Calculated properties

| Compound | Space group | System | Method | Remark | Maximum local spin moment [μB] | measured |
|---|---|---|---|---|---|---|
| corundum vanadium sesquioxide | R-3c, no. 167 | - | RPBE | - | 1.033 | ordered moment 1.2 μB (for V) |
| MgCoPCl | I-4m2, no. 119 | - | WC | not the ground state | 1.767 | - |
| MnCdC<sub>2</sub>O<sub>6</sub> | R-3, no. 148 | keeping the MnFeC<sub>2</sub>O<sub>6</sub> lattice | optB88-vdW+U | - | 4.585 | - |
| manganese selenide | R-3m, no. 166 | - | PBE | - | 3.990 | - |
| Ba3VO5 | I4/mcm | - | vdW-DF-cx | - | 0.766 | - |
| Eu<sub>2</sub>NiMoO<sub>6</sub> | Fm-3m, no. 225 | - | PBE+U | - | 6.710 | - |
| SrCaRuO<sub>4</sub> | I4mm, no. 107 | - | PBE | doubtful | 0.179 | - |
| V<sub>9</sub>Fe<sub>3</sub>Ga<sub>4</sub> | Pm, no. 6 | - | PBE | - | 0.020 | - |